Simulation summary

| crystal | symmetry | functional | DOS near EF (about ±0.2 eV) [states/eV per atom] | VRH shear modulus G [GPa] | E_Hill [GPa] | elastic tensor component C11 [GPa] | elastic tensor component C12 [GPa] | elastic tensor component C13 [GPa] |
|---|---|---|---|---|---|---|---|---|
| HfTiCu | P4/nmm | DFT-PBEsol | 0.612 | 59.24 | 154.8 | 213.5 | 78.24 | 108.6 |